Computed values

- amorphous form of InGaZnO4, O atom (bonded to 1 In, 1 Ga and 1 Zn; 3.33 Å from the defect) at interstitial H (charge -1; as a hydroxyl; nearest metals Ga at 2.3 Å, Ga at 2.5 Å, Zn at 2.8 Å, In at 2.9 Å and In at 3.0 Å): LAK on r²SCAN geometries (remark: such values missed their lab check; a learned potential made the glass; it may ionize in a larger cell; metals trap two of the electrons, and in HSE06 such forms are almost never as stable as charge +1; includes a lasting rearrangement of the glass) oxygen-17 quadrupolar coupling C_Q 5.04 MHz